First-principles data

A (1 1 0) slab of tetragonal WGeSi (I4mm, no. 107) (11.5 Å thick layer) was studied in DFT-LDA, where its vacuum work function equals 4.61 eV.
Within HSE03, a (0 1 0) slab of orthorhombic Ba2Sn (Pnma, no. 62) (11.4 Å thick layer) is found to have a conduction band minimum below the vacuum level of 2.11 eV.